DFT results

r2SCAN run on Ni8SiP2 in P-3 finished: mass of Mg taken up in step 1 relative to initial sample mass = 2.4 %
r²SCAN+rVV10 run on Sr2Cu3O5 in Cmmm, #65 finished: mass of Mg taken up in step 1 relative to initial sample mass = 5.5 %
r2SCAN run on ScHf3 in P6_3/mmc, #194 finished: mass of Mg taken up in step 1 relative to initial sample mass = 3.4 %
r2SCAN run on zirconium monoboride (ZrB) in R-3m, #166 finished: mass of Mg taken up in step 1 relative to initial sample mass = 11.9 %
r2SCAN run on Y2Ge in Cmcm, #63 finished: mass of Mg taken up in step 1 relative to initial sample mass = 3.2 %